Computed values

Cs1 Ga1 Te2 (P4_2/m, No. 84) was studied in DFT-PBEsol, where its polycrystalline P-wave velocity equals 1.707 km/s, its transverse wave speed cT in a polycrystalline solid equals 0.909 km/s and its ΘD (elastic) equals 81.13 K. Within PET-OMat-S (machine-learned potential), Al1 Co1 Pt1 Ti1 (F-43m, No. 216) (remark: not the ground state) is found to have a polycrystalline P-wave velocity of 5.210 km/s, a transverse wave speed cT in a polycrystalline solid of 2.643 km/s and a ΘD (elastic) of 364.7 K. Within DFT-PBEsol, TaMoCo2 (Pmmm) is found to have a polycrystalline P-wave velocity of 5.471 km/s, a transverse wave speed cT in a polycrystalline solid of 2.612 km/s and a ΘD (elastic) of 371.4 K. Al1 In1 P1 Sb1 (P222_1, No. 17) was studied in GAM, where its polycrystalline P-wave velocity equals 4.607 km/s, its transverse wave speed cT in a polycrystalline solid equals 2.702 km/s and its ΘD (elastic) equals 292.6 K. Within PET-OMAD-S (machine-learned potential), Sc3SnO (Pm-3m) is found to have a polycrystalline P-wave velocity of 5.548 km/s, a transverse wave speed cT in a polycrystalline solid of 2.964 km/s and a ΘD (elastic) of 384.7 K. Within DFT-r2SCAN, TiNb2Al9 (P-3m1) is found to have a polycrystalline P-wave velocity of 7.403 km/s, a transverse wave speed cT in a polycrystalline solid of 4.286 km/s and a ΘD (elastic) of 567.1 K. Within DFT-PBEsol, Cu6 Se8 Sn1 W1 (F-43m, No. 216) is found to have a polycrystalline P-wave velocity of 3.665 km/s, a transverse wave speed cT in a polycrystalline solid of 1.851 km/s and a ΘD (elastic) of 220.7 K. Within DFT-PBEsol, Ca4 Sc1 Se6 Y1 (C2/m, No. 12) is found to have a polycrystalline P-wave velocity of 5.090 km/s, a transverse wave speed cT in a polycrystalline solid of 3.007 km/s and a ΘD (elastic) of 346.1 K. LaAgZn2 (F-43m) was studied in MACE-MPA-0 (machine-learned potential), where its polycrystalline P-wave velocity equals 3.045 km/s, its transverse wave speed cT in a polycrystalline solid equals 0.849 km/s and its ΘD (elastic) equals 103.3 K. ZrSn6 (Fm-3m) was studied in MACE-MPA-0 (machine-learned potential), where its polycrystalline P-wave velocity equals 3.283 km/s, its transverse wave speed cT in a polycrystalline solid equals 1.130 km/s and its ΘD (elastic) equals 127.1 K. Within DFT-PBEsol, Tl3VSe3S (R3m) is found to have a polycrystalline P-wave velocity of 2.344 km/s, a transverse wave speed cT in a polycrystalline solid of 1.097 km/s and a ΘD (elastic) of 121.8 K. Within DFT-PBEsol, Au2 Y3 (Cmmm, No. 65) is found to have a polycrystalline P-wave velocity of 3.221 km/s, a transverse wave speed cT in a polycrystalline solid of 1.517 km/s and a ΘD (elastic) of 172.3 K. Within DFT-HSE06, Ca1 Cd1 Cu4 O6 (Pmm2, No. 25) is found to have a polycrystalline P-wave velocity of 4.682 km/s, a transverse wave speed cT in a polycrystalline solid of 2.425 km/s and a ΘD (elastic) of 351.4 K. FeGaPb (F-43m) was studied in PET-OMat-S (machine-learned potential) (remark: not the ground state), where its polycrystalline P-wave velocity equals 2.717 km/s, its transverse wave speed cT in a polycrystalline solid equals 0.771 km/s and its ΘD (elastic) equals 95.41 K. Within PET-OMat-S (machine-learned potential), Ge1 Nb7 (Pm-3, No. 200) is found to have a polycrystalline P-wave velocity of 5.351 km/s, a transverse wave speed cT in a polycrystalline solid of 2.595 km/s and a ΘD (elastic) of 330.6 K. Within DFT-PBEsol, A15 Mo3Pt (Pm-3n) is found to have a polycrystalline P-wave velocity of 5.627 km/s, a transverse wave speed cT in a polycrystalline solid of 2.669 km/s and a ΘD (elastic) of 360.6 K.